HSE06 gives a neutral Ti-on-Hf antisite (next to 2 C and 4 N) in Hf3TiC2N2 (P4/mmm) (32-atom cell) a density of electronic states g(E) within roughly 0.4 eV on either side of the Fermi level of 0.229 states/eV per atom. HSE06 gives Fe_Ru in RuSn2 (I4/mcm) (doped with 25% iron) a density of electronic states g(E) within roughly 0.4 eV on either side of the Fermi level of 0.301 states/eV per atom, a DOS spin polarization near E_F of -12.06 %, a net magnetic moment of the simulation cell (spin only) of 2.98 μ_B and a highest spin moment of any atom of 3.042 μ_B. r2SCAN gives SrPd3Si (C2/m) a density of electronic states g(E) within roughly 0.4 eV on either side of the Fermi level of 0.381 states/eV per atom. GAM gives As_Se in Fe3MnSe4 (P-42m) (1 out of 16) a density of electronic states g(E) within roughly 0.4 eV on either side of the Fermi level of 0.799 states/eV per atom, a net magnetic moment of the simulation cell (spin only) of 0.090 μ_B and a highest spin moment of any atom of 3.058 μ_B. HISS gives Ge2Nb9Pd25 (Cm) (two solute atoms near each other) a density of electronic states g(E) within roughly 0.4 eV on either side of the Fermi level of 0.421 states/eV per atom. r²SCAN+D3(BJ) gives C8Nb2Si3W3 (P3m1) a density of electronic states g(E) within roughly 0.4 eV on either side of the Fermi level of 0.431 states/eV per atom. HSE06 predicts that P substituting for Si (site 7 of 7) in SiC (Cm) (14.3% P) has a density of electronic states g(E) within roughly 0.4 eV on either side of the Fermi level of 0.061 states/eV per atom. HSE06 gives neutral V_Ba (9-fold site) in Ba3O7Sc2 (I4/mmm) (60-atom simulation cell) (remark: doubtful: a missing or small moment may come from starting with too little spin, or none) a density of electronic states g(E) within roughly 0.4 eV on either side of the Fermi level of 0.761 states/eV per atom. LDA predicts that MnPdPt3Zn3 (Pmmm) has a density of electronic states g(E) within roughly 0.4 eV on either side of the Fermi level of 0.282 states/eV per atom, a DOS spin polarization near E_F of -8.58 % and a highest spin moment of any atom of 3.740 μ_B. r2SCAN predicts that B substituting for N in BaCo2N2 (I4/mcm) (1 in 12) has a density of electronic states g(E) within roughly 0.4 eV on either side of the Fermi level of 0.368 states/eV per atom. PBEsol gives Ag2Au (Immm) a density of electronic states g(E) within roughly 0.4 eV on either side of the Fermi level of 0.269 states/eV per atom. optB88-vdW gives neutral Ga_Bi in BiGaSr (Pnma) (24-atom simulation cell) a density of electronic states g(E) within roughly 0.4 eV on either side of the Fermi level of 0.304 states/eV per atom. r2SCAN gives a neutral Sr vacancy in SrSi2 (R-3m) (24-atom cell) a density of electronic states g(E) within roughly 0.4 eV on either side of the Fermi level of 0.220 states/eV per atom. PBEsol predicts that Fe_Mn (site 2 of 4) in As3Mn4P (Pm) (1 out of 16) has a density of electronic states g(E) within roughly 0.4 eV on either side of the Fermi level of 0.649 states/eV per atom, a DOS spin polarization near E_F of -43.59 %, a net magnetic moment of the simulation cell (spin only) of 23.39 μ_B and a highest spin moment of any atom of 1.661 μ_B. PBEsol predicts that neutral He_i in AsCuGaPd4 (P4/mmm) (28-atom simulation cell) has a density of electronic states g(E) within roughly 0.4 eV on either side of the Fermi level of 0.381 states/eV per atom. HSE06 predicts that a neutral O vacancy (next to 1 V) in Sr4MoVO8 (Cmmm) (28-atom cell) has a density of electronic states g(E) within roughly 0.4 eV on either side of the Fermi level of 0.044 states/eV per atom, a DOS spin polarization near E_F of 91.84 %, a net magnetic moment of the simulation cell (spin only) of 6 μ_B and a highest spin moment of any atom of 1.505 μ_B. r²SCAN+SOC gives CHf2N3Nb2 (P4/mmm) a density of electronic states g(E) within roughly 0.4 eV on either side of the Fermi level of 0.402 states/eV per atom. PBEsol predicts that neutral V_Si in CoIrLaSi2 (I-4m2) (25-atom simulation cell) has a density of electronic states g(E) within roughly 0.4 eV on either side of the Fermi level of 0.594 states/eV per atom. HSE06+D3(BJ) gives a neutral Sn-on-Te antisite (site 4 of 5) in Zr4SnSe5Te5 (P3m1) (45-atom cell) a density of electronic states g(E) within roughly 0.4 eV on either side of the Fermi level of 0.215 states/eV per atom. rev-vdW-DF2 predicts that AlCu4Ti2W (P21/m) has a density of electronic states g(E) within roughly 0.4 eV on either side of the Fermi level of 0.678 states/eV per atom. HSE06 gives a neutral Al-on-Cu antisite (next to 3 Al, 6 Cu and 3 Ni) in NiCu2Al2 (R3m) (35-atom cell) a density of electronic states g(E) within roughly 0.4 eV on either side of the Fermi level of 0.311 states/eV per atom. r2SCAN gives neutral Zn_Ca in Ca2Si3Zn6 (P31m) (33-atom simulation cell) (remark: doubtful: the cell's symmetry or starting geometry may have kept it from a lower structure) a density of electronic states g(E) within roughly 0.4 eV on either side of the Fermi level of 0.232 states/eV per atom. PBEsol gives CaHfIr (P4/nmm) a density of electronic states g(E) within roughly 0.4 eV on either side of the Fermi level of 0.888 states/eV per atom. MS2 predicts that a sheet of InVCGe has a density of electronic states g(E) within roughly 0.4 eV on either side of the Fermi level of 0.516 states/eV per atom.